Simulation summary

## Ta2RuFe3 in P63/mmc
r2SCAN results
magnetization M: 1.2 μB/atom

## Hf2MoZn2 in Cmmm, (100) surface, 7.3 Å film
rev-vdW-DF2 results
remark: doubtful
N(E) within ~0.2 eV of E<sub>F</sub>: 1.148 states/eV per atom

## Pd<sub>4</sub>BiAs<sub>3</sub> in Imm2, orthorhombic, (0 1 0) facet, 18.0 Å thick
r2SCAN+SOC results
N(E) within ~0.2 eV of E<sub>F</sub>: 0.493 states/eV per atom

## LaPbSbO6 in P312, (11-20) surface, 10.9 Å film
r2SCAN+rVV10 results
computed VBM–CBM gap: 2.2 eV

## Co<sub>2</sub>Ge<sub>3</sub>O<sub>8</sub> in C2/m, monoclinic, (1 0 0) facet, 14.3 Å thick
r2SCAN+rVV10 results
magnetization M: 0.5 μB/atom

## Cu<sub>2</sub>Al<sub>3</sub> in P-3m1, trigonal, (11-20) facet, 6.1 Å thick
HISS results
remark: doubtful: it includes the strain energy of another functional's geometry
surface energy σ: 1.1 J m⁻²

## La<sub>2</sub>IrGe, (100) thin film, ~11 Å thick, indexed on the ordered crystal's axes, outermost La replaced by Sc
r2SCAN results
N(E) within ~0.2 eV of E<sub>F</sub>: 0.923 states/eV per atom

## Hf<sub>4</sub>MoGe<sub>3</sub> in I4/mcm, tetragonal, (1 0 0) facet, 10.4 Å thick
PBEsol results
N(E) within ~0.2 eV of E<sub>F</sub>: 0.950 states/eV per atom

## HgGeSe in P21/m, (100) surface, 3.9 Å film
r2SCAN results
remark: doubtful: this method may have relaxed the cell to another structure than the given one
computed E<sub>g</sub>^dir: 1.463 eV

## Ti<sub>4</sub>N<sub>3</sub> in I4/mmm, tetragonal
r2SCAN+D3(BJ) results
N(E) within ~0.2 eV of E<sub>F</sub>: 0.523 states/eV per atom

## Ta<sub>2</sub>Co<sub>3</sub>Sn in P6<sub>3</sub>/mmc, hexagonal, (10-10) facet, 12.9 Å thick
HSE06 results
remark: doubtful: it includes the strain energy of another functional's geometry
surface energy σ: 2.8 J m⁻²

## Ta<sub>2</sub>V<sub>2</sub>C<sub>3</sub> in P-1, triclinic
PBEsol results
mean atomic volume: 11 A^3/atom